| compound | symmetry | experiment | theory | calculated band gap [eV] |
|---|---|---|---|---|
| KMnP | P4/nmm | - | HSE06 | 2.13 |
| Pd2Sn3Sb | R3m | - | r2SCAN | 0.00 |
| CaCr2O4 | P2/c | - | r2SCAN+U | 3.23 |
| K2TiP2 | Ibam | - | PBE | 0.46 |
| cristobalite-like GeSe2 | I-42d | GeSe2 (amorphous): optical gap = 2.2 eV (optical absorption) | HSEsol | 2.46 |
| Sr2AsF | P21/c | - | r2SCAN | 2.15 |
| Ti3Co5Al3 | P3m1 | - | PBE | 0.21 |
| RbK2As7 | Cc | - | HSE06 | 2.27 |
| Bi2Si2O5 | C2 | - | HSE06 | 1.22 |
| Tl2Cd3(CN2)4 | C2/m | - | HSE06 | 2.36 |
| Li2TeBr6 | P-31m | - | HSE06 | 2.89 |
| cubic SrF2 | - | - | r2SCAN | 7.60 |
| ScMn2FeIr4 | Cmmm | - | r2SCAN | 0.00 |
| Sr2BiTaO6 | P21/c | - | an optimally tuned hybrid with spin-orbit coupling | 3.27 |
| Ca2SnBr6 | P-3m1 | - | HSE06 | 3.04 |
| CdPtCl6 | R-3 | - | r2SCAN+rVV10 | 1.68 |